{"formula": "La2Zn5Sn", "sg": "P2_1/m, No. 11", "xc": "r²SCAN", "DOS within ~0.4 eV of EF [states/eV per atom]": 0.439}
{"formula": "CuFe2S3", "sg": "Pnma, No. 62", "xc": "MS1", "remark": "doubtful: the run may have ended in a false, metastable or unconverged electronic or spin state", "DOS within ~0.4 eV of EF [states/eV per atom]": 0.638}
{"formula": "Ti2Ni", "sg": "Cmcm, No. 63", "xc": "DFT-LDA", "DOS within ~0.4 eV of EF [states/eV per atom]": 1.140}
{"formula": "CaCu2Sb2O4Se2", "sg": "P-1", "case": "P substituting for Se, 1 in 8", "xc": "rVV10", "DOS within ~0.4 eV of EF [states/eV per atom]": 0.417}
{"formula": "SnGeTe3", "sg": "P-31m, No. 162", "xc": "HSE", "DOS within ~0.4 eV of EF [states/eV per atom]": 0.280}
{"formula": "SrMg6Al2", "sg": "P4/mmm", "case": "Y substituting for Sr, 1 in 4", "xc": "rev-vdW-DF2", "DOS within ~0.4 eV of EF [states/eV per atom]": 0.432}
{"formula": "SrPtGa", "sg": "P-6m2, No. 187", "case": "Hg replacing Ga (Hg_Ga), 1 in 8", "xc": "mBEEF", "DOS within ~0.4 eV of EF [states/eV per atom]": 0.560}
{"formula": "Nb14VSn", "sg": "P4/mmm, No. 123", "case": "neutral Nb vacancy (Vac_Nb) (site 1 of 5), 32-atom cell", "xc": "r2SCAN+SOC", "DOS within ~0.4 eV of EF [states/eV per atom]": 1.114}